Computed values

Compound & Symmetry & Method & Remark & Migration barrier for F by vacancies in all three directions [eV] \\
\hline
K2NaAlF6 & Fm-3m & r2SCAN (on a learned potential's structures, which DFT didn't relax again where its forces were small, with any size correction from that potential's own relaxations) & - & 1.077 \\
rutile-type CoF2 & - & r2SCAN+U (on a learned potential's structures, which DFT didn't relax again where its forces were small, with any size correction from that potential's own relaxations) & - & 0.596 \\
NiCu3Cs2F10 & P-1, triclinic & r2SCAN+U (on a learned potential's structures, which DFT didn't relax again where its forces were small, with any size correction from that potential's own relaxations) & here with no correction for the supercell's size & 0.841 \\